- clean Cu(111) surface, C atom (in C4CoO4; bonded to O and Co, and to Cu of the surface; one of 6 alike) of reacted Co2(CO)8 (split into 2 × C4CoO4 (on Cu)), adsorbed at an areal density of 1.14/nm²: r2SCAN on r2SCAN+rVV10 geometries (remark: other products may be lower) ground-state QTAIM charge of C 0.84 e, atoms-in-molecules (AIM) charge on C with the core vacancy present and its charge counted 0.16 e, extra electrons in the adsorbate's Bader volumes with the core hole relative to the ground state (overestimate of charge transfer) 0.97
- reaction Ru(EtCp)(dmpd)* → Ru(EtCp)* + dmpd* on Ru(10-15) precovered with 1.2 dmpd per nm², 1.69 nm² cell, dmpd: 2,4-dimethylpentadienyl: harmonic transition-state theory on rev-vdW-DF2 (remark: this method missed its lab check on clean surfaces' barriers; may be too fast, as any rise to the separated fragments isn't counted) lg(k_fwd/s⁻¹) at 200 °C 11.3, lg(k_fwd/s⁻¹) at 300 °C 11.7, lg(k_fwd/s⁻¹) at 400 °C 11.9, log10(sr) at 300 °C, with sr the reactive sticking coefficient without blocking by the layer 0.0